Relaxed structures from a DFT study of these cases:
- N on C's site with added H near the interface of nitrided SiO2 on the polar faces of 4H-SiC
- N on C's site near the interface of nitrided SiO2 on the polar faces of 4H-SiC

They can include metastable forms and reference structures, such as a clean host or a free molecule. Learned potentials proposed many of the starting structures, and made any amorphous part.

A periodic cell (C82H4N14O62Si122, charge +2), relaxed in r2SCAN:
284
Lattice="11.0972 0 0 -0.4268 11.089 0 -0.4669 -0.38 26.8402" pbc="T T T"
C 7.993 0.698 0.547
C 2.032 2.053 0.716
C 3.292 7.282 0.689
C 0.214 7.943 0.683
C 10.136 2.935 0.798
C 6.349 6.508 0.75
N 5.013 1.373 0.927
C 1.222 5.051 0.867
N 8.382 8.782 0.888
N 5.413 9.562 0.867
N 2.457 10.245 0.946
N 10.55 10.966 0.902
N 7.102 3.602 0.976
N 4.201 4.278 0.975
N 9.257 5.818 1.011
Si 7.112 10.005 1.243
Si 9.736 1.132 1.301
Si 6.689 1.897 1.344
Si 5.036 7.847 1.264
Si 2 8.545 1.321
Si 10.053 9.284 1.286
Si 1.583 0.32 1.352
Si 3.763 2.583 1.353
Si 0.77 3.325 1.421
Si 8.784 4.129 1.425
Si 5.85 4.771 1.428
Si 2.952 5.509 1.417
Si 8.057 7.071 1.395
Si 4.147 10.753 1.351
Si -0.152 6.244 1.458
C 9.693 1.129 3.219
C 6.718 1.853 3.245
C 5.003 7.766 3.192
C 2 8.491 3.229
C 10.134 9.234 3.212
C 7.139 10.023 3.184
C 4.151 10.728 3.249
C 1.586 0.372 3.253
C 3.72 2.585 3.261
C 0.752 3.326 3.298
C 8.839 4.082 3.302
C 5.864 4.822 3.303
C 2.89 5.556 3.293
C -0.114 6.281 3.318
C 7.989 7.052 3.279
Si 6.708 8.293 3.846
Si 3.72 8.998 3.844
Si 8.847 10.482 3.836
Si 6.288 0.135 3.863
Si 3.295 0.864 3.88
Si 0.309 1.597 3.881
Si 8.415 2.348 3.882
Si 5.433 3.084 3.89
Si 2.461 3.822 3.904
Si 10.554 4.555 3.915
Si 7.564 5.324 3.913
Si 4.591 6.057 3.892
Si 1.598 6.777 3.892
Si 9.698 7.534 3.897
Si 0.73 9.733 3.862
C 6.292 0.134 5.776
C 3.301 0.865 5.79
C 0.313 1.598 5.793
C 8.422 2.347 5.789
C 5.438 3.087 5.793
C 2.454 3.825 5.8
C 10.556 4.563 5.807
C 7.565 5.322 5.804
C 4.587 6.057 5.79
C 1.595 6.777 5.792
C 9.697 7.536 5.798
C 6.704 8.278 5.767
C 3.722 8.995 5.764
C 0.738 9.729 5.776
C 8.847 10.477 5.757
Si 1.596 0.359 6.387
Si 9.697 1.105 6.387
Si 6.715 1.856 6.402
Si 3.733 2.594 6.401
Si 0.743 3.331 6.401
Si 8.838 4.082 6.396
Si 5.859 4.82 6.408
Si 2.885 5.553 6.398
Si -0.122 6.299 6.397
Si 7.986 7.048 6.406
Si 5.006 7.776 6.397
Si 2.019 8.495 6.383
Si 10.126 9.259 6.402
Si 7.141 9.993 6.389
Si 4.162 10.721 6.374
C 1.617 0.341 8.319
C 9.701 1.105 8.286
C 6.711 1.859 8.308
C 3.732 2.595 8.301
C 0.74 3.33 8.304
C 8.829 4.092 8.282
C 5.852 4.818 8.309
C 2.884 5.55 8.292
C -0.126 6.309 8.289
C 7.99 7.048 8.313
C 5.005 7.77 8.304
C 2.021 8.484 8.302
C 10.132 9.271 8.322
C 7.143 9.992 8.3
C 4.171 10.716 8.292
Si 2.49 10.183 8.826
Si -0.103 -0.093 8.939
Si 7.989 0.627 8.923
Si 5.003 1.364 8.92
Si 2.036 2.074 8.887
Si 10.088 2.844 8.861
Si 7.132 3.594 8.928
Si 4.153 4.322 8.941
Si 1.169 5.098 8.88
Si 9.27 5.809 8.925
Si 6.284 6.541 8.936
Si 3.309 7.256 8.933
Si 0.297 8.023 8.932
Si 8.423 8.773 8.937
Si 5.447 9.48 8.925
C 10.066 2.858 10.723
N 2.62 10.033 10.734
C 7.96 0.636 10.834
C 4.96 1.35 10.827
C 2.033 2.106 10.769
C 7.125 3.6 10.833
C 1.163 5.14 10.757
C 9.272 5.819 10.838
C 6.282 6.546 10.841
C 8.43 8.794 10.841
C 5.429 9.472 10.841
C -0.115 -0.051 10.883
C 4.148 4.323 10.86
C 3.299 7.25 10.855
C 0.298 8.059 10.852
H 1.867 10.689 10.937
Si 0.693 3.409 11.153
Si 6.679 1.884 11.449
Si 8.843 4.088 11.447
Si 7.99 7.06 11.446
Si 9.63 1.19 11.459
Si 3.708 2.613 11.483
Si 5.863 4.829 11.488
Si 2.853 5.53 11.496
Si -0.131 6.302 11.493
Si 5 7.74 11.502
Si 2.005 8.407 11.486
Si 10.119 9.299 11.507
Si 7.128 9.996 11.467
Si 4.216 10.717 11.461
Si 1.18 0.871 11.806
C 0.707 3.3 12.891
C 6.655 1.894 13.315
C 7.985 7.072 13.31
C 1.962 8.516 13.346
C 4.097 10.718 13.329
C 9.688 1.19 13.366
C 3.671 2.623 13.385
C 8.879 4.064 13.371
C 5.891 4.841 13.403
C 2.809 5.51 13.43
C -0.138 6.269 13.442
C 4.957 7.727 13.421
C 10.097 9.328 13.402
C 7.089 10.016 13.351
C 1.545 0.456 13.592
Si 2.201 3.75 13.902
Si -0.409 4.414 13.91
Si 7.643 5.351 13.946
Si 3.676 8.985 13.936
Si 6.237 0.172 13.959
Si 3.328 0.912 14.03
Si 0.278 1.887 14.031
Si 8.363 2.38 13.955
Si 5.41 3.144 14.017
Si 9.655 7.595 13.981
Si 6.685 8.269 13.992
Si 8.774 10.559 13.975
Si 4.541 5.967 14.077
Si 1.556 6.742 14.098
Si 0.693 9.738 14.097
C 0.718 3.37 15.225
H 6.692 8.266 15.471
O 3.469 8.963 15.549
O 3.629 0.971 15.64
O 8.358 2.2 15.587
O 7.943 5.472 15.552
O 8.534 10.751 15.6
N 6.276 0.414 15.693
O 4.53 5.681 15.707
N 9.489 7.798 15.681
N 5.361 3.113 15.766
N 0.732 9.432 15.823
N 1.63 6.811 15.861
Si 7.895 0.758 16.227
Si 5.045 1.475 16.322
H 0.705 3.365 16.313
Si 2.133 8.448 16.322
Si 8.975 6.34 16.456
O 10.356 5.466 16.683
Si -0.634 8.794 16.721
Si 5.004 4.509 16.764
Si 0.608 6.267 17.194
O 6.127 5.191 17.712
O 0.032 7.699 17.723
O 7.875 0.872 17.795
O 3.909 3.937 17.847
O 8.217 6.794 17.771
O 2.603 8.424 17.835
O 9.759 9.717 17.832
O 4.894 1.525 17.927
O 1.159 5.66 18.604
Si 6.87 6.361 18.553
O 5.946 7.682 18.708
O 0.275 0.666 18.839
Si 3.988 2.599 18.786
O 2.507 1.996 18.976
Si 10.007 10.486 19.239
Si 7.603 0.386 19.314
O 6.01 10.344 19.347
Si 2.464 8.859 19.381
O 2.065 10.425 19.359
Si 1.717 0.745 19.586
O 8.992 -0.244 19.794
Si 5.527 8.838 19.772
O 7.438 5.802 19.944
Si 0.683 6.368 20.041
O 3.937 8.776 20.019
O 10.144 6.206 20.11
O 1.42 7.835 20.089
O 7.407 1.742 20.158
O 4.632 2.816 20.234
O -0.377 9.812 20.564
Si 8.809 5.518 20.767
O 8.93 3.892 20.881
O 1.423 0.857 21.185
O 6.228 8.44 21.163
Si 7.92 2.713 21.366
O 1.202 5.644 21.393
Si 5.131 2.618 21.761
Si 0.211 10.666 21.843
O 6.549 3.389 21.926
O 5.439 1.072 22.16
O 8.579 6.154 22.222
O 7.592 10.426 22.162
O 8.655 1.834 22.513
Si 6.607 9.205 22.521
O 10.526 0.036 22.782
O 3.98 3.118 22.76
O 1.265 9.892 22.801
Si 8.971 0.322 23.008
Si 1.302 5.776 23.001
O 5.309 9.807 23.263
O 2.363 6.913 23.44
Si 5.276 0.236 23.539
Si 7.733 6.614 23.499
O 7.344 8.169 23.472
O 1.83 4.368 23.562
O 6.399 5.708 23.662
O -0.092 6.13 23.728
O 3.715 0.222 23.873
Si 3.186 3.66 24.047
Si 2.038 10.347 24.16
O 8.621 0.004 24.575
O 4.597 7.314 24.72
O 6.134 0.869 24.785
O 4.204 4.676 24.79
Si 5.304 5.855 24.829
O 8.638 6.524 24.816
Si 2.998 7.517 24.789
O 2.574 9.05 24.939
O 1.506 0.119 25.132
O 2.655 2.529 25.08
Si 10.132 6.046 25.087
O -0.052 2.149 25.208
O 8.27 2.367 25.353
Si 7.6 0.865 25.506
O 9.996 4.465 25.465
Si 1.427 1.644 25.673
Si 9.739 2.907 25.812
O 2.522 6.692 26.118
O -0.282 7.138 26.119
O 6.147 5.844 26.207
H 0.796 4.675 26.616

A periodic cell (C82H4N14O62Si122, charge +2), relaxed in r2SCAN:
284
Lattice="11.0972 0 0 -0.4268 11.089 0 -0.4669 -0.38 26.8402" pbc="T T T"
C 7.984 0.703 0.537
C 2.024 2.061 0.707
C 6.344 6.513 0.743
C 3.285 7.287 0.68
C 0.206 7.949 0.673
C 10.129 2.94 0.789
N 5.006 1.379 0.916
C 1.216 5.059 0.856
N 8.374 8.785 0.878
N 5.407 9.567 0.856
N 2.45 10.251 0.936
N 10.541 10.971 0.891
N 7.095 3.609 0.968
N 4.195 4.285 0.967
N 9.249 5.823 1.005
Si 7.105 10.009 1.23
Si 1.574 0.327 1.334
Si 9.725 1.138 1.288
Si 6.683 1.904 1.332
Si 3.756 2.59 1.339
Si 5.03 7.85 1.251
Si 1.993 8.55 1.306
Si 10.044 9.289 1.272
Si 4.141 10.759 1.333
Si 0.763 3.333 1.408
Si 8.778 4.135 1.417
Si 5.843 4.778 1.421
Si 2.946 5.514 1.407
Si -0.159 6.249 1.448
Si 8.049 7.075 1.388
C 1.576 0.379 3.237
C 9.681 1.133 3.205
C 6.711 1.86 3.234
C 3.715 2.595 3.248
C 4.997 7.769 3.182
C 1.992 8.494 3.215
C 10.122 9.237 3.199
C 7.132 10.026 3.173
C 4.146 10.734 3.234
C 0.746 3.337 3.285
C 8.832 4.088 3.295
C 5.857 4.827 3.297
C 2.885 5.561 3.285
C -0.122 6.285 3.308
C 7.981 7.056 3.273
Si 6.287 0.142 3.843
Si 6.701 8.296 3.841
Si 3.716 9.001 3.82
Si 0.717 9.736 3.834
Si 8.838 10.486 3.828
Si 3.289 0.874 3.851
Si 0.293 1.61 3.854
Si 8.407 2.354 3.876
Si 5.428 3.09 3.883
Si 2.454 3.828 3.896
Si 10.546 4.561 3.91
Si 7.558 5.328 3.91
Si 4.585 6.061 3.888
Si 1.589 6.777 3.875
Si 9.689 7.537 3.89
C 3.717 9 5.745
C 0.724 9.735 5.748
C 6.3 0.144 5.758
C 3.293 0.877 5.762
C 0.287 1.62 5.76
C 8.414 2.351 5.783
C 5.433 3.093 5.785
C 2.449 3.832 5.794
C 10.549 4.568 5.802
C 7.559 5.323 5.801
C 4.581 6.062 5.788
C 1.584 6.77 5.779
C 9.69 7.536 5.789
C 6.696 8.282 5.764
C 8.839 10.479 5.75
Si 1.562 0.39 6.302
Si 2.002 8.485 6.32
Si 4.175 10.738 6.307
Si 9.684 1.109 6.386
Si 6.712 1.867 6.406
Si 3.731 2.607 6.397
Si 0.737 3.341 6.401
Si 8.834 4.084 6.401
Si 5.855 4.824 6.412
Si 2.882 5.557 6.405
Si -0.134 6.3 6.402
Si 7.979 7.047 6.409
Si 5.002 7.777 6.4
Si 10.111 9.255 6.396
Si 7.136 9.993 6.394
C 1.574 0.379 8.241
C 9.698 1.101 8.278
C 6.707 1.859 8.309
C 3.733 2.604 8.293
C 0.741 3.33 8.295
C 8.831 4.088 8.283
C 5.849 4.822 8.311
C 2.878 5.567 8.297
C -0.127 6.311 8.291
C 7.983 7.045 8.312
C 4.993 7.778 8.308
C 2.004 8.492 8.285
C 10.12 9.261 8.307
C 7.125 9.995 8.302
C 4.172 10.736 8.264
Si 2.451 10.232 8.363
Si -0.122 -0.115 8.937
Si 7.989 0.628 8.937
Si 4.999 1.382 8.935
Si 2.044 2.088 8.893
Si 10.094 2.838 8.872
Si 7.133 3.595 8.938
Si 1.165 5.093 8.896
Si 9.267 5.805 8.935
Si 6.277 6.543 8.947
Si 0.279 8.024 8.949
Si 8.408 8.769 8.943
Si 5.428 9.483 8.941
Si 4.148 4.333 8.951
Si 3.303 7.276 8.954
H 2.269 10.272 10.207
C 10.086 2.834 10.725
C 7.992 0.631 10.839
C 4.973 1.348 10.842
C 2.05 2.033 10.768
C 7.132 3.596 10.837
C 1.166 5.1 10.762
C 9.272 5.807 10.842
C 6.269 6.55 10.847
C 8.41 8.783 10.842
C -0.078 -0.102 10.858
C 4.142 4.332 10.866
C 3.267 7.3 10.873
C 0.296 8.038 10.869
C 5.381 9.494 10.853
Si 0.726 3.33 11.173
N 2.404 10.237 11.22
Si 9.708 1.15 11.458
Si 6.706 1.873 11.461
Si 3.704 2.607 11.491
Si 8.863 4.065 11.454
Si 5.864 4.824 11.497
Si 2.837 5.537 11.513
Si -0.122 6.267 11.51
Si 7.987 7.048 11.456
Si 4.986 7.75 11.519
Si 10.11 9.281 11.506
Si 7.119 10.005 11.477
Si 1.527 0.458 11.647
Si 1.961 8.424 11.599
Si 4.198 10.748 11.559
C 0.734 3.32 12.899
C 6.681 1.883 13.326
C 7.997 7.059 13.316
C 9.724 1.171 13.354
C 3.687 2.611 13.395
C 8.899 4.051 13.37
C 5.903 4.833 13.405
C 2.822 5.505 13.445
C 4.967 7.724 13.435
C 1.965 8.477 13.433
C 10.113 9.313 13.409
C 7.106 10.01 13.36
C 4.138 10.713 13.408
C -0.127 6.255 13.459
C 1.582 0.425 13.567
Si 2.21 3.739 13.918
Si -0.38 4.388 13.923
Si 7.66 5.332 13.948
Si 6.269 0.167 13.996
Si 0.34 1.856 13.958
Si 8.403 2.362 13.951
Si 5.427 3.133 14.022
Si 9.671 7.581 13.99
Si 6.702 8.262 13.999
Si 3.691 8.973 13.987
Si 8.801 10.555 13.975
Si 3.337 0.903 14.068
Si 4.552 5.958 14.082
Si 1.561 6.716 14.139
Si 0.704 9.736 14.137
C 0.729 3.317 15.225
H 6.706 8.259 15.477
O 8.397 2.194 15.585
O 7.951 5.454 15.555
O 3.483 8.941 15.598
O 8.557 10.743 15.602
N 6.311 0.418 15.725
O 3.648 0.979 15.678
O 4.546 5.68 15.712
N 9.499 7.777 15.692
N 5.384 3.112 15.772
N 1.631 6.786 15.897
N 0.734 9.42 15.863
Si 7.936 0.762 16.238
Si 5.073 1.479 16.341
H 0.711 3.299 16.314
Si 2.132 8.425 16.352
Si 8.982 6.319 16.463
O 10.356 5.442 16.709
Si -0.636 8.773 16.744
Si 5.012 4.504 16.766
Si 0.605 6.245 17.219
O 6.128 5.183 17.726
O 7.927 0.88 17.808
O 3.908 3.933 17.842
O 8.22 6.78 17.774
O 0.026 7.678 17.75
O 4.928 1.537 17.948
O 2.601 8.392 17.866
O 9.739 9.69 17.853
O 1.161 5.644 18.631
Si 6.872 6.357 18.555
O 5.951 7.682 18.703
O 0.29 0.641 18.83
Si 3.996 2.602 18.787
O 2.523 1.98 18.975
Si 10.01 10.474 19.245
Si 7.622 0.392 19.318
O 6.032 10.344 19.341
Si 2.475 8.845 19.404
O 2.078 10.411 19.377
Si 1.728 0.731 19.583
O 9.009 -0.229 19.822
Si 5.542 8.84 19.767
O 7.436 5.808 19.953
O 3.954 8.778 20.033
O 10.145 6.213 20.128
Si 0.685 6.363 20.056
O 1.434 7.823 20.123
O 7.405 1.744 20.166
O 4.626 2.842 20.24
O -0.373 9.798 20.569
Si 8.807 5.524 20.773
O 8.927 3.899 20.892
O 1.422 0.853 21.181
O 6.249 8.441 21.155
Si 7.92 2.716 21.371
O 1.2 5.623 21.404
Si 5.126 2.628 21.761
Si 0.212 10.662 21.84
O 6.548 3.386 21.939
O 5.418 1.076 22.153
O 8.575 6.163 22.229
O 7.583 10.437 22.173
O 8.661 1.839 22.519
Si 6.603 9.208 22.518
O 10.528 0.033 22.782
O 3.977 3.129 22.764
O 1.265 9.891 22.803
Si 8.975 0.327 23.008
Si 1.299 5.775 23.005
O 5.293 9.805 23.245
O 2.362 6.914 23.437
Si 5.268 0.235 23.527
Si 7.724 6.624 23.499
O 7.332 8.177 23.482
O 1.822 4.373 23.588
O 6.391 5.716 23.659
O -0.097 6.139 23.727
O 3.711 0.223 23.885
Si 3.184 3.664 24.052
Si 2.032 10.348 24.161
O 8.632 0.012 24.58
O 4.592 7.319 24.73
O 6.135 0.864 24.771
O 4.201 4.68 24.799
Si 5.299 5.86 24.827
O 8.628 6.531 24.819
Si 2.992 7.52 24.786
O 2.564 9.05 24.946
O 1.498 0.121 25.132
O 2.656 2.528 25.082
Si 10.123 6.053 25.08
O -0.057 2.156 25.2
O 8.259 2.375 25.348
Si 7.596 0.869 25.494
O 9.987 4.472 25.461
Si 1.42 1.649 25.663
Si 9.731 2.913 25.801
O 2.512 6.69 26.112
O -0.288 7.144 26.113
O 6.148 5.847 26.204
H 0.792 4.685 26.605

A periodic cell (C82H4N14O62Si122, charge +2), relaxed in r2SCAN:
284
Lattice="11.0972 0 0 -0.4268 11.089 0 -0.4669 -0.38 26.8402" pbc="T T T"
C 7.98 0.7 0.539
C 2.021 2.056 0.71
C 6.338 6.51 0.748
C 3.281 7.284 0.686
C 0.204 7.945 0.677
C 10.125 2.938 0.79
N 4.999 1.374 0.921
C 1.213 5.055 0.86
N 8.369 8.785 0.883
N 5.4 9.564 0.862
N 2.446 10.247 0.941
N 10.538 10.969 0.895
N 7.09 3.604 0.972
N 4.188 4.282 0.974
N 9.246 5.822 1.006
Si 7.098 10.007 1.235
Si 1.573 0.323 1.341
Si 9.723 1.135 1.289
Si 6.676 1.898 1.336
Si 3.751 2.586 1.346
Si 5.023 7.849 1.262
Si 1.99 8.547 1.316
Si 10.042 9.285 1.275
Si 4.135 10.755 1.345
Si 0.76 3.329 1.411
Si 8.773 4.133 1.415
Si 5.837 4.774 1.425
Si 2.941 5.513 1.416
Si 8.044 7.073 1.388
Si -0.16 6.246 1.451
C 1.574 0.375 3.245
C 9.678 1.132 3.207
C 6.701 1.853 3.239
C 4.989 7.77 3.193
C 1.99 8.493 3.224
C 10.12 9.234 3.202
C 7.121 10.025 3.179
C 4.138 10.729 3.244
C 3.708 2.59 3.255
C 0.742 3.332 3.288
C 8.827 4.087 3.293
C 5.85 4.825 3.3
C 2.878 5.561 3.294
C -0.121 6.282 3.312
C 7.973 7.054 3.272
Si 6.693 8.294 3.844
Si 3.707 9.002 3.848
Si 0.719 9.732 3.845
Si 8.829 10.483 3.817
Si 6.27 0.137 3.864
Si 3.287 0.868 3.868
Si 0.296 1.604 3.859
Si 8.397 2.355 3.865
Si 5.42 3.088 3.887
Si 2.45 3.827 3.901
Si 10.543 4.557 3.909
Si 7.551 5.326 3.908
Si 4.579 6.06 3.893
Si 1.588 6.784 3.896
Si 9.684 7.528 3.88
C 8.826 10.477 5.739
C 6.268 0.135 5.784
C 3.295 0.874 5.778
C 0.296 1.605 5.769
C 8.395 2.358 5.769
C 5.425 3.092 5.788
C 2.443 3.833 5.796
C 10.545 4.564 5.801
C 7.551 5.322 5.799
C 4.576 6.061 5.792
C 1.584 6.791 5.802
C 9.679 7.519 5.777
C 6.69 8.279 5.766
C 3.707 9.002 5.774
C 0.722 9.731 5.761
Si 1.594 0.371 6.332
Si 9.666 1.123 6.324
Si 10.103 9.233 6.34
Si 6.695 1.859 6.405
Si 3.724 2.604 6.401
Si 0.735 3.336 6.396
Si 8.827 4.087 6.395
Si 5.847 4.822 6.412
Si 2.875 5.562 6.407
Si -0.13 6.297 6.399
Si 7.968 7.044 6.405
Si 4.991 7.779 6.406
Si 2.007 8.512 6.405
Si 7.117 9.992 6.391
Si 4.135 10.724 6.398
C 9.657 1.126 8.24
C 1.585 0.362 8.264
C 6.7 1.86 8.308
C 3.725 2.6 8.295
C 0.736 3.333 8.293
C 8.825 4.087 8.278
C 5.845 4.818 8.311
C 2.875 5.563 8.297
C -0.136 6.309 8.288
C 7.977 7.042 8.311
C 4.989 7.776 8.31
C 2.002 8.518 8.341
C 10.099 9.234 8.272
C 7.118 9.992 8.301
C 4.124 10.728 8.332
Si 10.927 -0.112 8.546
Si 7.964 0.622 8.933
Si 4.994 1.374 8.94
Si 2.033 2.088 8.892
Si 10.096 2.854 8.863
Si 7.128 3.593 8.936
Si 4.144 4.329 8.949
Si 1.164 5.096 8.892
Si 9.264 5.804 8.932
Si 6.269 6.542 8.944
Si 0.29 8.013 8.946
Si 8.389 8.764 8.94
Si 5.415 9.487 8.945
Si 2.43 10.229 8.926
Si 3.293 7.274 8.955
H 0.047 10.94 10.094
C 10.096 2.83 10.715
C 8.005 0.628 10.833
C 4.986 1.358 10.841
C 2.059 2.034 10.768
C 7.139 3.594 10.834
C 1.171 5.098 10.758
C 9.277 5.801 10.839
C 6.276 6.546 10.845
C 8.419 8.779 10.839
C 4.148 4.333 10.864
C 3.279 7.292 10.867
C 0.29 8.03 10.86
C 5.4 9.485 10.852
N 2.423 10.24 10.891
C -0.05 -0.116 11.064
Si 0.738 3.327 11.169
Si 9.704 1.171 11.47
Si 6.71 1.873 11.458
Si 3.719 2.611 11.488
Si 8.867 4.064 11.452
Si 5.87 4.822 11.495
Si 2.846 5.541 11.507
Si -0.116 6.263 11.506
Si 7.99 7.04 11.454
Si 4.993 7.746 11.514
Si 1.982 8.472 11.512
Si 10.111 9.228 11.544
Si 7.124 9.999 11.473
Si 4.174 10.736 11.488
Si 1.65 0.434 11.655
C 0.743 3.317 12.893
C 6.692 1.881 13.321
C 8.003 7.054 13.316
C 9.735 1.165 13.357
C 3.699 2.611 13.393
C 8.909 4.045 13.369
C 5.911 4.831 13.404
C 2.83 5.505 13.438
C 4.972 7.721 13.429
C 1.973 8.501 13.371
C 10.115 9.298 13.427
C 7.114 10.005 13.354
C 4.133 10.711 13.357
C -0.121 6.25 13.454
C 1.628 0.412 13.563
Si 0.362 1.846 13.941
Si 2.222 3.738 13.913
Si -0.369 4.381 13.922
Si 7.668 5.327 13.947
Si 6.268 0.162 13.97
Si 8.411 2.357 13.954
Si 5.437 3.131 14.02
Si 9.675 7.569 14
Si 6.704 8.258 13.995
Si 3.692 8.978 13.952
Si 8.805 10.546 13.976
Si 3.363 0.899 14.064
Si 4.559 5.958 14.079
Si 1.573 6.727 14.108
Si 0.721 9.729 14.121
C 0.745 3.303 15.218
H 6.713 8.258 15.475
O 8.402 2.184 15.586
O 7.964 5.444 15.555
O 3.48 8.951 15.564
O 8.563 10.733 15.602
N 6.313 0.407 15.704
O 3.667 0.97 15.672
O 4.552 5.673 15.709
N 9.503 7.767 15.698
N 5.399 3.107 15.77
N 0.741 9.418 15.847
N 1.644 6.795 15.873
Si 7.935 0.749 16.23
Si 5.088 1.473 16.337
H 0.729 3.278 16.306
Si 2.143 8.431 16.336
Si 8.995 6.306 16.466
O 10.376 5.436 16.697
Si -0.625 8.769 16.736
Si 5.021 4.498 16.763
Si 0.624 6.244 17.203
O 6.135 5.178 17.725
O 0.045 7.676 17.738
O 7.915 0.866 17.799
O 3.917 3.924 17.837
O 8.237 6.759 17.782
O 2.618 8.402 17.848
O 9.754 9.684 17.849
O 4.94 1.53 17.944
O 1.174 5.642 18.618
Si 6.882 6.348 18.558
O 5.968 7.677 18.701
O 0.297 0.637 18.829
Si 4.005 2.594 18.783
O 2.531 1.972 18.971
Si 10.018 10.47 19.242
Si 7.624 0.385 19.315
O 6.034 10.338 19.345
Si 2.483 8.841 19.392
O 2.086 10.407 19.376
Si 1.735 0.726 19.582
O 9.013 -0.234 19.811
Si 5.549 8.831 19.767
O 7.441 5.8 19.958
Si 0.693 6.358 20.046
O 3.96 8.764 20.024
O 10.152 6.203 20.121
O 1.439 7.82 20.104
O 7.412 1.74 20.16
O 4.632 2.833 20.237
O -0.368 9.796 20.569
Si 8.815 5.516 20.773
O 8.935 3.891 20.89
O 1.428 0.849 21.18
O 6.25 8.433 21.157
Si 7.924 2.71 21.368
O 1.206 5.628 21.399
Si 5.132 2.622 21.76
Si 0.216 10.66 21.84
O 6.554 3.383 21.933
O 5.428 1.071 22.151
O 8.583 6.153 22.229
O 7.593 10.426 22.169
O 8.661 1.832 22.517
Si 6.609 9.202 22.518
O 10.532 0.032 22.782
O 3.983 3.12 22.765
O 1.267 9.887 22.803
Si 8.978 0.321 23.007
Si 1.302 5.772 23.002
O 5.301 9.802 23.247
O 2.361 6.912 23.441
Si 5.272 0.231 23.526
Si 7.73 6.615 23.499
O 7.338 8.169 23.48
O 1.828 4.368 23.576
O 6.396 5.709 23.662
O -0.093 6.131 23.727
O 3.714 0.219 23.877
Si 3.187 3.659 24.05
Si 2.036 10.345 24.161
O 8.63 0.007 24.579
O 4.593 7.315 24.725
O 6.134 0.862 24.772
O 4.202 4.675 24.796
Si 5.3 5.856 24.827
O 8.633 6.525 24.819
Si 2.994 7.517 24.789
O 2.57 9.049 24.945
O 1.503 0.118 25.131
O 2.654 2.527 25.081
Si 10.127 6.048 25.081
O -0.058 2.15 25.202
O 8.26 2.37 25.348
Si 7.596 0.865 25.495
O 9.99 4.467 25.462
Si 1.421 1.645 25.666
Si 9.731 2.909 25.802
O 2.515 6.689 26.117
O -0.286 7.139 26.115
O 6.143 5.847 26.207
H 0.792 4.681 26.61
